Interstitial C in Mg5ZnN4 in Pmmn was studied in r2SCAN, against HSE06's band edges, where its donor energy level below the bottom of the conduction band equals 0.27 eV and its depth of the deepest CTL from the closest band edge equals 0.74 eV.

Within r2SCAN, against HSE06's band edges, Os incorporated on the Ge sublattice in monoclinic As1 Be1 Ge1 P1 in Cc is found to have a donor energy level below the bottom of the conduction band of 1.36 eV, an acceptor level above the VBM of 1.35 eV and a depth of the deepest CTL from the closest band edge of 0.04 eV.

Within r2SCAN, against HSE06's band edges, the H interstitial in orthorhombic F6 O1 Sn4 in P2_12_12_1 is found to have a donor energy level below the bottom of the conduction band of 1.65 eV, a depth of the deepest CTL from the closest band edge of 1.65 eV, an acceptor level above the VBM of 2.30 eV and a formation energy of interstitial H⁺ with the Fermi level at the valence band maximum of -0.59 eV.

The Ni interstitial in tetragonal Mg1 S2 Zn1 in P-4m2 was studied in r2SCAN, against HSE06's band edges, where its donor energy level below the bottom of the conduction band equals 1.66 eV and its depth of the deepest CTL from the closest band edge equals 1.66 eV.

Cu incorporated on the Zr sublattice in baddeleyite (zirconium(IV) oxide) was studied in r2SCAN, against HSE06's band edges, where its donor energy level below the bottom of the conduction band equals 4.25 eV, its acceptor level above the VBM equals 0.96 eV and its depth of the deepest CTL from the closest band edge equals 1.89 eV.

Within r2SCAN, against HSE06's band edges, the Ni interstitial in tetragonal Cd3 Te4 Zn1 in I-42m is found to have a donor energy level below the bottom of the conduction band of 0.60 eV and a depth of the deepest CTL from the closest band edge of 0.60 eV.

Within r2SCAN, against HSE06's band edges, vanadium incorporated on the In sublattice in tetragonal Al1 In1 P2 in P-4m2 is found to have a donor energy level below the bottom of the conduction band of 1.96 eV, an acceptor level above the VBM of 1.79 eV and a depth of the deepest CTL from the closest band edge of 0.48 eV.

Within r2SCAN, against HSE06's band edges, the P interstitial in rhombohedral La3 O6 Y1 in R-3 is found to have a donor energy level below the bottom of the conduction band of 2.17 eV, an acceptor level above the VBM of 3.21 eV and a depth of the deepest CTL from the closest band edge of 2.32 eV.

Zn vacancy in chalcopyrite ZnSnP2 in I-42d was studied in r2SCAN, against HSE06's band edges, where its donor energy level below the bottom of the conduction band equals 1.09 eV, its acceptor level above the VBM equals 0.58 eV and its depth of the deepest CTL from the closest band edge equals 0.58 eV.

Within a hydrogen-like model (on r2SCAN+rVV10's band mass), the P interstitial in cubic Ga1 In3 Sb4 in P-43m (remark: a hydrogen-like estimate) is found to have a donor energy level below the bottom of the conduction band of 0.00 eV and a depth of the deepest CTL from the closest band edge of 0.00 eV.

Within r2SCAN+rVV10, against HSE06's band edges, interstitial Au in MgZn2Te3 in Cc is found to have a donor energy level below the bottom of the conduction band of 0.97 eV, an acceptor level above the VBM of 1.66 eV and a depth of the deepest CTL from the closest band edge of 0.97 eV.

Within a hydrogen-like model (on r2SCAN's band mass), interstitial Mg in Y2ScN3 in P-3m1 (remark: a hydrogen-like estimate) is found to have a donor energy level below the bottom of the conduction band of 0.00 eV and a depth of the deepest CTL from the closest band edge of 0.00 eV.